[DD-r²SCAN] alpha-quartz silica, oxygen self-interstitial, N↑ − N↓ equivalent to 0 μB at q = 0 and 1 μB at q = -1 (remark: a lower electronic state was found; from an extrapolated curve; such values missed their lab check): E_rel (q = -1, from the q = 0 geometry) = 6.15 eV
[BEEF-vdW on rescaled rev-vdW-DF2 geometries] B in place of one Ru atom in the top plane of the Ru(10-11) surface (remark: the same calculation in rev-vdW-DF2 missed its lab check on pure metals): E_subst for B replacing Ru, with μ(B) = E(BH3, gas) − (3/2)E(H2, gas) and μ(Ru) = E(solid Ru) per atom = -0.61 eV, E_seg (vs. equivalent site 4.4 Å deep, negative when this site is preferred) = -1.64 eV